Relaxed structures from a DFT study of Ru on Al's site in Ga3AlP4 (P-43m)

They can include metastable forms and reference structures, such as a clean host or a free molecule. Learned potentials proposed many of the starting structures, and made any amorphous part.

A periodic cell (Al11Ga36P48Ru, atomic moments summing to 0.7 μB), relaxed in r2SCAN with forces of up to 0.13 eV/Å left:
96
Lattice="5.4595 10.9189 5.4595 5.4595 5.4595 -10.9189 -5.4595 10.9189 -5.4595" pbc="T T T"
Ga 2.726 10.93 -13.651
Ga -0.011 13.694 -13.672
P 1.364 15.025 -12.287
Ga 2.738 8.177 -10.908
Al 0.014 10.931 -10.938
Ga 2.733 13.656 -10.924
Al -0.002 16.384 -10.92
Ga 2.729 19.114 -10.925
P 4.091 9.561 -9.555
P 1.365 12.296 -9.561
P -1.366 15.022 -9.554
P 4.091 15.025 -9.557
P 1.362 17.752 -9.56
P 4.095 20.48 -9.558
P 6.837 17.746 -9.539
Ga 2.686 5.479 -8.16
Ga -0.003 8.197 -8.188
Ga 5.449 8.161 -8.22
Ga -2.687 10.934 -8.221
Ga 2.728 10.926 -8.192
Ga 0.005 13.659 -8.19
Ga 5.455 13.653 -8.195
Ga 2.729 16.389 -8.19
Ga 8.21 16.378 -8.157
Ga 5.463 19.115 -8.19
Ga 2.731 21.845 -8.192
P 4.088 6.828 -6.821
P 6.822 9.546 -6.847
P 1.365 9.562 -6.827
P -1.351 12.291 -6.828
P 4.096 12.289 -6.825
P 1.367 15.025 -6.823
P 6.814 15.02 -6.827
P 4.097 17.749 -6.827
P 1.364 20.48 -6.827
P 6.836 20.473 -6.829
P 4.095 23.223 -6.838
P 9.623 17.668 -6.711
Ga 2.729 2.735 -5.457
Ga -2.72 8.205 -5.462
Ga 2.728 8.195 -5.459
Al 0.005 10.924 -5.459
Al 5.462 10.916 -5.471
Ga -2.746 13.625 -5.468
Ga 2.729 13.652 -5.46
Ga 8.193 13.679 -5.458
Al -0.008 16.38 -5.453
Al 5.455 16.383 -5.457
Ga 2.731 19.11 -5.464
Al -0.01 5.451 -5.435
P -4.174 12.212 -4.184
P 1.36 6.831 -4.093
P -1.358 9.56 -4.095
P 4.095 9.563 -4.095
P 1.362 12.294 -4.095
P 6.828 12.294 -4.103
P -1.382 15.009 -4.093
P 4.091 15.019 -4.094
P 9.526 15.114 -4.097
P 1.36 17.756 -4.087
P 6.809 17.753 -4.094
P 4.113 20.476 -4.122
Ga -2.745 10.92 -2.754
Ga 0.012 2.694 -2.69
Ga 2.729 5.466 -2.728
Ga 0.002 8.194 -2.723
Ga 5.459 8.192 -2.73
Ga 2.73 10.927 -2.73
Ga 5.453 13.648 -2.728
Ga -0.004 13.655 -2.727
Ga 2.728 16.383 -2.727
Ga 0.009 19.142 -2.712
P 1.368 4.099 -1.363
P -1.363 6.828 -1.364
P 4.095 6.831 -1.36
P 1.366 9.565 -1.365
P -1.375 12.288 -1.376
P 4.093 12.287 -1.359
P 1.363 15.021 -1.361
P 4.099 17.74 -1.362
P -1.357 17.764 -1.356
P 1.413 20.537 -1.375
P 6.802 15.009 -1.346
Al 0 5.459 0.001
Ga 2.728 8.197 0.003
Al 0.003 10.927 0.003
Al 5.462 10.922 0.003
Ga 2.73 13.653 0.008
Al 0.002 16.39 0.003
Ru 0.017 21.741 -0.009
P 1.362 6.83 1.361
P 4.095 9.563 1.368
P 6.829 12.285 1.363
P 4.093 14.994 1.397
P 1.359 17.766 1.358
Ga 2.732 5.474 2.733

A periodic cell (Al5Ga18P24Ru, atomic moments summing to 0.7 μB), relaxed in r2SCAN:
48
Lattice="-5.4595 -5.4595 5.4595 -5.4595 5.4595 5.4595 -5.4595 0 -10.9189" pbc="T T T"
Ru -5.472 -0.014 -10.826
P -6.822 1.38 -6.845
Ga -8.144 -2.693 -5.487
Al -5.44 0.027 -5.468
Ga -8.203 2.751 -5.477
P -9.524 -4.095 -4.195
P -6.796 -1.337 -4.107
P -9.544 1.37 -4.106
Ga -10.912 -2.746 -2.776
Ga -10.919 2.75 -2.774
Ga -13.656 0.005 -2.719
Ga -8.179 0 -2.739
Ga -2.715 -0.012 -2.704
Ga -5.454 2.717 -2.737
P -9.541 -1.385 -1.389
P -4.112 -1.361 -1.357
P -12.271 1.377 -1.389
P -6.829 1.369 -1.363
P -9.558 4.117 -1.397
P -15.073 -1.263 -1.295
Ga -8.172 -2.732 -0.004
Al -10.915 -0.01 -0.03
Al -5.468 0.008 0.018
Ga -8.207 2.736 -0.017
P -12.269 -1.376 1.349
P -1.428 -1.37 1.311
P -9.557 1.355 1.349
P -9.521 -4.093 1.371
P -6.818 -1.378 1.383
P -4.115 1.39 1.389
P -6.845 4.087 1.362
Ga -13.64 -0.001 2.689
Ga -8.194 -0.008 2.728
Ga -2.747 0.009 2.722
Ga -10.915 2.73 2.718
Ga -5.453 -2.757 2.761
Ga -5.478 2.767 2.765
P -9.542 -1.389 4.096
P -4.094 -1.361 4.095
P -12.286 1.358 4.075
P -6.836 1.365 4.096
P -6.751 -4.18 4.175
Ga -8.176 -2.753 5.475
Al -10.931 -0.025 5.451
Al -5.463 0.003 5.457
Ga -8.238 2.693 5.451
P -6.83 -1.359 6.826
P -9.581 1.337 6.835

A periodic cell (Al5Ga18P24Ru, charge +1), relaxed in HSE06:
48
Lattice="-5.4595 -5.4595 5.4595 -5.4595 5.4595 5.4595 -5.4595 0 -10.9189" pbc="T T T"
P -6.841 1.373 -6.818
Ga -8.199 -2.737 -5.502
Al -5.475 -0.008 -5.451
Ga -8.21 2.734 -5.436
P -9.623 -4.156 -4.161
P -6.847 -1.391 -4.107
P -9.561 1.345 -4.103
P -4.09 1.346 -4.086
Ga -10.957 -2.739 -2.742
Ga -8.193 -0.02 -2.734
Ga -2.734 -0.042 -2.731
Ga -10.89 2.732 -2.748
Ga -5.467 2.709 -2.733
P -9.56 -1.395 -1.385
P -4.122 -1.374 -1.37
P -6.831 1.346 -1.368
P -12.286 1.371 -1.39
P -9.568 4.096 -1.362
Ga -8.199 -2.757 -0.011
Al -10.922 -0.012 -0.026
Al -5.476 -0.011 0.01
Ru -0.016 -0.008 -0.001
Ga -8.198 2.714 -0.01
P -1.33 -1.322 1.31
P -9.563 1.346 1.349
P -6.829 4.095 1.344
P -12.277 -1.373 1.353
P -6.837 -1.398 1.366
P -4.114 1.373 1.375
Ga -5.439 -2.738 2.723
Ga -13.662 -0.042 2.712
Ga -8.203 -0.02 2.715
Ga -2.734 0.027 2.724
Ga -10.93 2.708 2.712
Ga -5.507 2.735 2.732
P -6.775 -4.155 4.143
P -9.548 -1.393 4.087
P -4.093 -1.363 4.076
P -12.307 1.346 4.067
P -6.836 1.345 4.086
P -4.159 4.148 4.143
Al -10.922 -0.011 5.431
Ga -8.189 2.731 5.418
Ga -8.196 -2.739 5.482
Al -5.47 -0.009 5.453
P -6.847 -1.361 6.829
P -9.56 1.372 6.802
Ga -8.207 0.03 8.178

A periodic cell (Al5Ga18P24Ru, net moment 1 μB), relaxed in HSE06:
48
Lattice="-5.4595 -5.4595 5.4595 -5.4595 5.4595 5.4595 -5.4595 0 -10.9189" pbc="T T T"
P -6.825 1.376 -6.815
Ga -8.212 -2.758 -5.472
Ga -8.189 2.763 -5.467
Al -5.46 0.005 -5.447
P -9.638 -4.184 -4.19
P -6.847 -1.373 -4.109
P -9.558 1.393 -4.104
Ga -10.924 -2.764 -2.768
Ga -10.919 2.779 -2.751
Ga -5.471 -2.727 -2.739
Ga -8.197 0.009 -2.74
Ga -2.713 -0.008 -2.7
P -6.846 -4.096 -1.384
P -9.562 -1.38 -1.389
P -4.115 -1.361 -1.362
P -14.969 -1.275 -1.39
P -12.272 1.388 -1.388
P -6.822 1.362 -1.362
P -9.553 4.111 -1.36
Ga -8.191 -2.724 -0.002
Al -10.916 0.005 -0.022
Al -5.467 0.002 0.02
Ga -8.189 2.734 -0.001
P -9.535 -4.096 1.382
P -12.266 -1.359 1.36
P -6.819 -1.384 1.389
P -1.41 -1.268 1.387
P -9.556 1.363 1.36
P -4.111 1.386 1.383
P -6.826 4.114 1.358
Ga -10.91 -2.726 2.735
Ga -13.668 -0.009 2.697
Ga -8.182 0.009 2.737
Ga -5.461 2.777 2.745
Ga -5.455 -2.765 2.767
Ga -2.778 0.028 2.777
P -9.535 -1.37 4.105
P -4.115 -1.368 4.117
P -6.821 1.393 4.103
P -6.748 -4.182 4.192
Al -10.919 0.008 5.444
Ga -8.17 -2.755 5.468
Al -5.461 0.016 5.459
Ga -8.188 2.766 5.464
Ru -5.46 5.347 5.457
P -6.805 -1.368 6.801
P -9.554 1.378 6.815
Ga -8.143 0.026 8.139

A periodic cell (Al5Ga18P24Ru, charge -1, net moment 2 μB), relaxed in HSE06:
48
Lattice="-5.4595 -5.4595 5.4595 -5.4595 5.4595 5.4595 -5.4595 0 -10.9189" pbc="T T T"
P -6.849 1.375 -6.828
Al -5.484 0.006 -5.473
Ga -8.206 2.783 -5.484
Ga -8.217 -2.782 -5.446
P -9.562 -4.199 -4.097
P -6.842 -1.371 -4.105
P -9.56 1.396 -4.108
Ga -10.899 -2.779 -2.756
Ga -13.615 -0.016 -2.757
Ga -2.754 0.006 -2.76
Ga -10.935 2.78 -2.752
Ga -5.466 -2.721 -2.727
Ga -8.201 0.014 -2.748
P -9.556 -1.364 -1.378
P -4.106 -1.352 -1.371
P -12.274 1.373 -1.383
P -6.825 1.365 -1.37
P -9.551 4.103 -1.356
P -6.806 -4.085 -1.342
Ga -8.191 -2.716 -0.002
Al -10.92 0.008 -0.009
Al -5.462 0.007 0.01
Ru -0.003 -0.001 -0.002
Ga -8.19 2.729 -0.001
P -9.575 -4.086 1.339
P -12.275 -1.353 1.37
P -6.825 -1.367 1.378
P -1.363 -1.263 1.361
P -9.554 1.366 1.369
P -4.105 1.373 1.38
P -6.829 4.104 1.354
Ga -10.915 -2.722 2.724
Ga -8.18 0.015 2.745
Ga -5.444 2.78 2.748
Ga -5.479 -2.78 2.753
Ga -13.626 0.006 2.756
Ga -2.765 -0.017 2.755
P -6.822 -4.196 4.095
P -9.541 -1.368 4.101
P -4.12 -1.395 4.117
P -6.819 1.395 4.106
Ga -8.165 -2.779 5.44
Al -10.897 0.008 5.471
Al -5.461 0 5.46
Ga -8.172 2.784 5.481
P -6.801 -1.395 6.801
P -9.53 1.376 6.825
P -9.558 -1.264 9.558

A periodic cell (Al5Ga18P24Ru, charge -2, net moment 3 μB), relaxed in HSE06:
48
Lattice="-5.4595 -5.4595 5.4595 -5.4595 5.4595 5.4595 -5.4595 0 -10.9189" pbc="T T T"
P -6.815 1.35 -6.851
Al -5.454 0.009 -5.484
Ga -8.206 2.737 -5.519
Ga -8.22 -2.747 -5.426
P -9.586 -4.123 -4.123
P -6.813 -1.342 -4.102
P -9.56 1.38 -4.103
Ga -10.886 -2.747 -2.76
Ga -5.461 -2.708 -2.718
Ga -13.667 -0.049 -2.706
Ga -8.198 0.013 -2.741
Ga -2.702 0.043 -2.713
Ga -10.975 2.735 -2.745
P -4.073 -1.364 -1.365
P -9.564 -1.34 -1.354
P -6.82 1.375 -1.372
P -9.557 4.09 -1.382
P -6.821 -4.087 -1.35
P -12.302 1.351 -1.345
Ga -8.19 -2.705 -0.001
Al -10.939 0.006 0.015
Al -5.442 0.006 -0.016
Ru -0.002 -0.002 0
Ga -8.191 2.747 -0.002
P -9.561 -4.087 1.348
P -4.078 1.352 1.344
P -12.307 -1.365 1.363
P -6.816 -1.339 1.353
P -9.56 1.376 1.37
P -6.824 4.089 1.379
Ga -10.92 -2.708 2.716
Ga -13.676 0.043 2.708
Ga -8.183 0.013 2.739
Ga -2.713 -0.05 2.703
Ga -5.405 2.735 2.743
Ga -5.492 -2.747 2.756
P -6.793 -4.123 4.12
P -4.105 -1.369 4.104
P -9.568 -1.343 4.1
P -6.821 1.38 4.101
P -4.126 4.121 4.123
Ga -8.159 -2.747 5.421
Al -10.928 0.008 5.482
Al -5.461 -0.006 5.459
Ga -8.175 2.736 5.516
P -6.816 -1.369 6.813
P -9.565 1.349 6.848
P -6.796 4.119 6.796

A periodic cell (Al5Ga18P24Ru, charge -3, net moment 2 μB), relaxed in HSE06:
48
Lattice="-5.4595 -5.4595 5.4595 -5.4595 5.4595 5.4595 -5.4595 0 -10.9189" pbc="T T T"
P -6.81 1.35 -6.853
Al -5.449 0.017 -5.481
Ga -8.2 2.758 -5.537
Ga -8.247 -2.779 -5.403
P -9.646 -4.204 -4.198
P -6.82 -1.332 -4.108
P -9.569 1.409 -4.108
Ga -10.86 -2.787 -2.799
Ga -8.206 0.032 -2.751
Ga -5.468 -2.692 -2.718
Ga -13.627 -0.049 -2.745
Ga -2.679 0.063 -2.685
Ga -10.998 2.764 -2.748
P -6.831 -4.077 -1.356
P -4.078 -1.355 -1.363
P -14.987 -1.295 -1.379
P -9.568 -1.336 -1.368
P -6.82 1.383 -1.375
P -9.555 4.1 -1.384
P -12.302 1.354 -1.346
Ga -8.189 -2.681 0
Al -10.937 0.009 0.008
Al -5.446 0.01 -0.009
Ga -8.192 2.756 -0.002
P -4.08 1.356 1.345
P -9.549 -4.077 1.355
P -12.302 -1.357 1.362
P -6.812 -1.334 1.366
P -1.397 -1.304 1.381
P -9.562 1.383 1.373
P -6.827 4.097 1.381
Ga -10.914 -2.693 2.716
Ga -8.176 0.031 2.749
Ga -2.754 -0.05 2.742
Ga -13.697 0.063 2.68
Ga -5.383 2.767 2.748
Ga -5.517 -2.787 2.793
P -4.13 -1.388 4.13
P -9.56 -1.335 4.107
P -6.813 1.408 4.106
P -6.727 -4.204 4.191
Ga -8.128 -2.78 5.397
Al -10.933 0.015 5.48
Al -5.461 -0.005 5.458
Ga -8.183 2.756 5.533
Ru -5.464 5.299 5.463
P -6.789 -1.389 6.786
P -9.571 1.348 6.85

A periodic cell (Al5Ga18P24Ru, charge +3, net moment 2 μB), relaxed in HSE06:
48
Lattice="-5.4595 -5.4595 5.4595 -5.4595 5.4595 5.4595 -5.4595 0 -10.9189" pbc="T T T"
P -6.745 -1.282 -9.622
Ga -8.205 0.072 -8.167
P -6.829 1.387 -6.805
Ga -8.162 -2.707 -5.51
Al -5.472 0.003 -5.427
Ga -8.179 2.722 -5.394
P -9.618 -4.137 -4.157
P -6.834 -1.384 -4.085
P -9.554 1.348 -4.098
Ga -10.967 -2.71 -2.715
Ga -8.177 -0.014 -2.719
Ga -2.761 -0.047 -2.75
Ga -10.838 2.712 -2.709
Ga -5.47 2.717 -2.725
P -6.831 -4.088 -1.388
P -9.536 -1.391 -1.38
P -12.274 1.381 -1.378
P -6.826 1.361 -1.359
P -4.111 -1.35 -1.347
P -9.564 4.125 -1.35
Ga -8.191 -2.757 -0.001
Al -10.891 -0.006 -0.025
Al -5.489 -0.007 0.022
Ga -8.186 2.715 -0.002
P -12.265 -1.346 1.348
P -6.818 4.129 1.346
P -9.55 -4.089 1.384
P -6.845 -1.392 1.379
P -9.549 1.362 1.354
P -4.111 1.382 1.378
Ga -5.412 -2.709 2.711
Ga -13.622 -0.046 2.743
Ga -8.205 -0.015 2.717
Ga -10.912 2.714 2.717
Ga -5.539 2.718 2.704
P -9.546 -1.384 4.084
P -4.081 -1.358 4.08
P -6.823 1.349 4.094
P -6.763 -4.142 4.163
Al -10.909 0.004 5.423
Ga -8.2 2.714 5.391
Ru -5.465 -5.44 5.466
Ga -8.218 -2.708 5.505
Al -5.458 0.001 5.456
P -6.839 -1.354 6.835
P -9.555 1.383 6.808
Ga -8.168 0.073 8.157
P -9.647 -1.269 9.631

A periodic cell (Al5Ga18P24Ru, charge +2, net moment 1 μB), relaxed in HSE06:
48
Lattice="-5.4595 -5.4595 5.4595 -5.4595 5.4595 5.4595 -5.4595 0 -10.9189" pbc="T T T"
P -6.838 1.37 -6.819
Ga -8.175 -2.73 -5.518
Al -5.476 -0.009 -5.444
Ga -8.187 2.723 -5.414
P -9.636 -4.148 -4.164
P -6.847 -1.394 -4.103
P -9.557 1.341 -4.108
P -4.092 1.353 -4.084
Ga -10.962 -2.731 -2.728
Ga -2.755 -0.057 -2.747
Ga -8.186 -0.021 -2.73
Ga -10.868 2.723 -2.743
Ga -5.47 2.707 -2.732
P -9.553 -1.397 -1.386
P -4.13 -1.368 -1.367
P -12.274 1.366 -1.391
P -6.833 1.351 -1.368
P -9.57 4.103 -1.36
Ga -8.198 -2.758 -0.01
Al -10.905 -0.011 -0.027
Al -5.49 -0.012 0.009
Ru -0.019 0.001 0.001
Ga -8.2 2.713 -0.012
P -12.266 -1.365 1.348
P -6.83 4.102 1.341
P -6.842 -1.397 1.369
P -9.561 1.352 1.351
P -4.128 1.371 1.377
Ga -5.433 -2.73 2.708
Ga -13.643 -0.058 2.726
Ga -8.212 -0.023 2.712
Ga -2.751 0.044 2.729
Ga -10.929 2.707 2.711
Ga -5.53 2.731 2.726
P -6.76 -4.147 4.145
P -9.551 -1.396 4.086
P -4.092 -1.373 4.074
P -6.839 1.342 4.088
P -12.305 1.351 4.064
P -4.193 4.145 4.157
Al -10.922 -0.011 5.426
Al -5.469 -0.008 5.45
Ga -8.211 2.718 5.396
Ga -8.22 -2.733 5.498
P -6.846 -1.37 6.829
P -9.561 1.365 6.806
P -6.762 4.131 6.76
Ga -8.185 0.042 8.17

A periodic cell (Al5Ga18P24Ru, charge -1), relaxed in HSE06 with forces of up to 0.11 eV/Å left:
48
Lattice="-5.4595 -5.4595 5.4595 -5.4595 5.4595 5.4595 -5.4595 0 -10.9189" pbc="T T T"
P -9.613 -1.39 -6.763
P -6.832 1.379 -6.817
Al -5.466 0.011 -5.451
Ga -8.19 2.798 -5.5
Ru -10.913 5.181 -5.463
Ga -8.246 -2.801 -5.444
P -9.689 -4.253 -4.24
P -6.859 -1.369 -4.118
P -9.562 1.429 -4.109
Ga -10.898 -2.806 -2.8
Ga -10.955 2.814 -2.754
Ga -5.479 -2.713 -2.737
Ga -8.207 0.025 -2.75
Ga -2.689 0.02 -2.677
P -14.902 -1.223 -1.458
P -6.851 -4.094 -1.388
P -9.567 -1.379 -1.398
P -4.113 -1.353 -1.367
P -12.271 1.391 -1.391
P -6.821 1.368 -1.365
P -9.552 4.117 -1.361
Ga -8.191 -2.711 0
Al -10.918 0.008 -0.026
Al -5.462 0.005 0.024
Ga -8.189 2.743 -0.002
P -9.533 -4.095 1.384
P -12.266 -1.352 1.364
P -6.812 -1.382 1.398
P -1.472 -1.211 1.449
P -9.557 1.369 1.364
P -4.108 1.389 1.385
P -6.83 4.119 1.362
Ga -10.902 -2.712 2.735
Ga -13.692 0.015 2.675
Ga -8.173 0.023 2.748
Ga -5.426 2.808 2.747
Ga -5.483 -2.808 2.8
Ga -2.834 0.014 2.832
P -9.525 -1.366 4.117
P -6.821 1.431 4.107
P -6.691 -4.255 4.243
Ga -8.134 -2.798 5.437
Al -10.919 0.013 5.45
Al -5.463 0.034 5.458
Ga -8.189 2.8 5.502
P -6.769 -1.391 6.763
P -9.551 1.379 6.817
Ga -8.087 0.017 8.084

A periodic cell (Al5Ga18P24Ru, charge -3), relaxed in HSE06:
48
Lattice="-5.4595 -5.4595 5.4595 -5.4595 5.4595 5.4595 -5.4595 0 -10.9189" pbc="T T T"
P -6.893 1.351 -6.856
Al -5.514 0.006 -5.515
Ga -8.244 2.815 -5.539
Ga -8.253 -2.866 -5.416
P -9.561 -4.309 -4.099
P -6.858 -1.367 -4.129
P -9.582 1.41 -4.124
Ga -10.875 -2.867 -2.794
Ga -13.6 -0.102 -2.771
Ga -8.22 0.023 -2.771
Ga -2.78 0.025 -2.8
Ga -11.004 2.802 -2.778
Ga -5.484 -2.703 -2.725
P -9.579 -1.36 -1.399
P -4.101 -1.355 -1.379
P -12.29 1.338 -1.393
P -6.828 1.366 -1.384
P -9.567 4.089 -1.372
P -6.781 -4.072 -1.298
Ga -8.2 -2.683 -0.009
Al -10.936 -0.001 -0.013
Al -5.463 0 0
Ru -0.015 0.005 -0.007
Ga -8.203 2.729 -0.009
P -9.618 -4.074 1.285
P -1.355 -1.197 1.341
P -12.296 -1.358 1.365
P -6.82 -1.362 1.38
P -4.108 1.343 1.376
P -9.572 1.365 1.372
P -6.833 4.085 1.353
Ga -10.916 -2.707 2.709
Ga -5.517 -2.866 2.771
Ga -2.799 -0.102 2.752
Ga -13.614 0.026 2.78
Ga -8.177 0.023 2.752
Ga -5.395 2.806 2.765
P -6.834 -4.303 4.075
P -4.16 -1.465 4.141
P -9.542 -1.367 4.109
P -6.816 1.409 4.109
Ga -8.143 -2.862 5.394
Al -10.887 0.004 5.497
Al -5.469 -0.03 5.452
Ga -8.153 2.814 5.522
P -6.777 -1.464 6.761
P -9.504 1.349 6.835
P -9.584 -1.188 9.568

A periodic cell (Al5Ga18P24Ru, charge -2, net moment 1 μB), relaxed in HSE06:
48
Lattice="-5.4595 -5.4595 5.4595 -5.4595 5.4595 5.4595 -5.4595 0 -10.9189" pbc="T T T"
P -6.856 1.378 -6.833
Al -5.489 0.018 -5.481
Ga -8.207 2.82 -5.52
Ga -8.254 -2.82 -5.424
P -9.641 -4.266 -4.181
P -6.861 -1.356 -4.122
P -9.571 1.438 -4.12
Ga -10.881 -2.819 -2.799
Ga -8.217 0.039 -2.762
Ga -10.974 2.82 -2.758
Ga -5.483 -2.697 -2.733
Ga -2.721 0.05 -2.727
P -6.822 -4.076 -1.352
P -9.57 -1.357 -1.397
P -4.107 -1.338 -1.381
P -12.277 1.38 -1.39
P -6.825 1.38 -1.378
P -9.554 4.12 -1.365
Ga -8.196 -2.689 -0.005
Al -10.926 0.015 -0.02
Al -5.463 0.014 0.006
Ga -8.195 2.75 -0.006
P -9.572 -4.08 1.338
P -6.818 -1.357 1.384
P -12.28 -1.339 1.368
P -1.438 -1.211 1.423
P -9.564 1.38 1.367
P -4.111 1.38 1.373
P -6.835 4.12 1.352
Ga -10.907 -2.698 2.719
Ga -13.667 0.048 2.713
Ga -8.174 0.038 2.749
Ga -5.415 2.819 2.742
Ga -5.508 -2.82 2.783
Ga -2.829 -0.021 2.804
P -9.533 -1.353 4.109
P -6.817 1.438 4.106
P -6.747 -4.266 4.167
P -4.162 -1.412 4.151
Ga -8.135 -2.818 5.404
Al -10.905 0.022 5.467
Al -5.466 0.021 5.453
Ga -8.178 2.822 5.507
Ru -5.461 5.255 5.451
P -6.769 -1.413 6.753
P -9.532 1.38 6.819
Ga -8.101 -0.019 8.099
P -9.486 -1.214 9.48

A periodic cell (Al5Ga18P24Ru, charge +1), relaxed in DD-RSH-CAM:
48
Lattice="-5.4595 -5.4595 5.4595 -5.4595 5.4595 5.4595 -5.4595 0 -10.9189" pbc="T T T"
P -6.838 1.37 -6.815
Ga -8.2 -2.739 -5.502
Al -5.476 -0.008 -5.45
Ga -8.211 2.735 -5.437
P -9.627 -4.16 -4.165
P -6.845 -1.389 -4.11
P -9.564 1.342 -4.106
P -4.092 1.343 -4.088
Ga -10.957 -2.74 -2.743
Ga -8.193 -0.02 -2.734
Ga -2.734 -0.042 -2.73
Ga -10.891 2.733 -2.749
Ga -5.467 2.709 -2.733
P -9.563 -1.393 -1.382
P -4.125 -1.37 -1.367
P -6.828 1.343 -1.364
P -12.283 1.368 -1.388
P -9.572 4.099 -1.359
Ga -8.199 -2.757 -0.011
Al -10.921 -0.012 -0.027
Al -5.477 -0.011 0.011
Ru -0.016 -0.007 -0.001
Ga -8.198 2.715 -0.011
P -12.273 -1.37 1.349
P -1.326 -1.317 1.305
P -9.566 1.343 1.346
P -6.826 4.099 1.341
P -6.834 -1.395 1.364
P -4.117 1.37 1.373
Ga -5.44 -2.739 2.724
Ga -13.662 -0.042 2.711
Ga -8.203 -0.021 2.715
Ga -2.733 0.027 2.723
Ga -10.93 2.709 2.712
Ga -5.506 2.736 2.733
P -6.771 -4.16 4.147
P -9.551 -1.39 4.09
P -4.096 -1.36 4.079
P -12.304 1.343 4.07
P -6.833 1.342 4.089
P -4.164 4.153 4.148
Al -10.922 -0.011 5.43
Ga -8.189 2.732 5.418
Ga -8.195 -2.74 5.482
Al -5.47 -0.01 5.453
P -6.845 -1.358 6.827
P -9.563 1.369 6.798
Ga -8.208 0.029 8.179

A periodic cell (Al5Ga18P24Ru, net moment 1 μB), relaxed in DD-RSH-CAM:
48
Lattice="-5.4595 -5.4595 5.4595 -5.4595 5.4595 5.4595 -5.4595 0 -10.9189" pbc="T T T"
P -6.821 1.373 -6.81
Ga -8.212 -2.759 -5.473
Ga -8.189 2.765 -5.468
Al -5.46 0.004 -5.446
P -9.64 -4.187 -4.192
P -6.845 -1.371 -4.112
P -9.561 1.393 -4.107
Ga -10.925 -2.766 -2.768
Ga -10.921 2.782 -2.753
Ga -5.471 -2.728 -2.74
Ga -8.198 0.009 -2.741
Ga -2.713 -0.008 -2.699
P -6.843 -4.099 -1.382
P -9.565 -1.378 -1.388
P -4.118 -1.358 -1.36
P -14.967 -1.269 -1.391
P -12.267 1.385 -1.386
P -6.82 1.358 -1.359
P -9.556 4.113 -1.357
Ga -8.191 -2.725 -0.002
Al -10.915 0.004 -0.022
Al -5.467 0 0.021
Ga -8.189 2.734 -0.001
P -9.538 -4.099 1.379
P -12.262 -1.356 1.358
P -6.816 -1.383 1.388
P -1.413 -1.261 1.388
P -9.558 1.359 1.358
P -4.116 1.383 1.38
P -6.823 4.116 1.356
Ga -10.91 -2.727 2.736
Ga -13.668 -0.009 2.697
Ga -8.181 0.009 2.738
Ga -5.459 2.78 2.747
Ga -5.455 -2.767 2.768
Ga -2.782 0.029 2.782
P -9.537 -1.368 4.108
P -4.121 -1.366 4.122
P -6.818 1.393 4.105
P -6.747 -4.185 4.195
Al -10.92 0.007 5.444
Ga -8.17 -2.756 5.468
Al -5.461 0.019 5.459
Ga -8.188 2.767 5.466
Ru -5.46 5.346 5.457
P -6.799 -1.366 6.796
P -9.557 1.374 6.81
Ga -8.139 0.027 8.134

A periodic cell (Al5Ga18P24Ru, charge -1, net moment 2 μB), relaxed in DD-RSH-CAM:
48
Lattice="-5.4595 -5.4595 5.4595 -5.4595 5.4595 5.4595 -5.4595 0 -10.9189" pbc="T T T"
P -6.853 1.373 -6.821
Al -5.488 0.003 -5.482
Ga -8.214 2.79 -5.489
Ga -8.218 -2.792 -5.442
P -9.554 -4.207 -4.088
P -6.842 -1.367 -4.115
P -9.569 1.399 -4.111
P -4.126 1.37 -4.133
Ga -10.898 -2.788 -2.758
Ga -13.603 -0.018 -2.767
Ga -8.205 0.014 -2.751
Ga -2.761 0.009 -2.768
Ga -10.947 2.788 -2.755
Ga -5.471 -2.719 -2.729
P -9.566 -1.362 -1.38
P -4.106 -1.353 -1.371
P -12.267 1.367 -1.38
P -6.821 1.361 -1.37
P -9.555 4.102 -1.356
P -6.797 -4.088 -1.328
Ga -8.191 -2.71 -0.001
Al -10.919 0.006 -0.007
Al -5.461 0.004 0.006
Ru -0.002 0.002 -0.001
Ga -8.19 2.729 -0.002
P -12.273 -1.353 1.368
P -6.814 -1.363 1.378
P -1.37 -1.247 1.369
P -9.558 1.362 1.369
P -4.113 1.367 1.376
P -6.825 4.103 1.354
Ga -10.91 -2.719 2.727
Ga -8.176 0.013 2.749
Ga -5.482 -2.789 2.755
Ga -13.618 0.008 2.764
Ga -2.777 -0.017 2.764
Ga -5.431 2.788 2.752
P -6.831 -4.205 4.089
P -9.542 -1.364 4.113
P -4.129 -1.399 4.127
P -6.81 1.399 4.108
Ga -8.164 -2.788 5.437
Al -10.895 0.006 5.48
Al -5.461 0.004 5.458
Ga -8.164 2.792 5.486
P -6.792 -1.399 6.789
P -9.525 1.375 6.82
P -9.549 -1.249 9.551

A periodic cell (Al5Ga18P24Ru, charge -2, net moment 3 μB), relaxed in DD-RSH-CAM:
48
Lattice="-5.4595 -5.4595 5.4595 -5.4595 5.4595 5.4595 -5.4595 0 -10.9189" pbc="T T T"
P -6.811 1.346 -6.85
Al -5.452 0.008 -5.487
Ga -8.203 2.734 -5.521
Ga -8.217 -2.743 -5.424
P -9.58 -4.117 -4.118
P -6.808 -1.337 -4.105
P -9.563 1.379 -4.105
Ga -10.884 -2.743 -2.756
Ga -5.461 -2.709 -2.719
Ga -13.663 -0.051 -2.709
Ga -8.199 0.013 -2.741
Ga -2.706 0.046 -2.716
Ga -10.978 2.732 -2.742
P -4.073 -1.363 -1.365
P -6.818 1.372 -1.37
P -9.558 4.091 -1.382
P -6.816 -4.09 -1.344
P -9.567 -1.334 -1.348
P -12.3 1.347 -1.34
Ga -8.19 -2.705 -0.001
Al -10.94 0.006 0.019
Al -5.441 0.006 -0.019
Ru -0.003 -0.002 0
Ga -8.191 2.745 -0.002
P -9.565 -4.09 1.343
P -6.813 -1.333 1.347
P -4.079 1.347 1.338
P -12.306 -1.364 1.363
P -9.562 1.372 1.369
P -6.823 4.089 1.379
Ga -10.92 -2.709 2.717
Ga -2.717 -0.052 2.706
Ga -13.673 0.046 2.712
Ga -8.182 0.012 2.739
Ga -5.402 2.732 2.74
Ga -5.495 -2.743 2.752
P -6.798 -4.117 4.114
P -4.109 -1.366 4.108
P -9.573 -1.338 4.103
P -6.818 1.379 4.103
P -4.121 4.116 4.118
Ga -8.162 -2.743 5.418
Al -10.93 0.007 5.486
Al -5.461 -0.004 5.459
Ga -8.178 2.733 5.517
P -6.811 -1.367 6.809
P -9.569 1.346 6.847
P -6.801 4.114 6.801
